First-principles data

formula & space group & system & method & remark & result & expt. \\
\hline
B₄As₃N & P4̄3m & - & PET-OMAD-S+D3(BJ) (machine-learned potential) & - & shear sound speed (polycrystalline) 5.066 km s⁻¹; θ_D from the mean sound velocity 743.6 K & - \\
FeSe2 & Pa-3 & (001) surface, 11.4 Å film & PBEsol & doubtful & ⟨d_NN⟩ 2.300 Å; separation of the film's two opposite outermost atomic planes 9.902 Å; minimum atomic pair distance r_min 2.241 Å & - \\
Pd2Si & P-62m & - & r2SCAN & doubtful: it includes the strain energy of another functional's geometry & formation enthalpy -0.68 eV/atom & formation enthalpy -240 kJ/mol (298 K) \\
anatase-type ZrO₂ & - & (0 0 1) surface plane, 8.0 Å thick & HSE06@PBE & - & IP 7.15 eV & - \\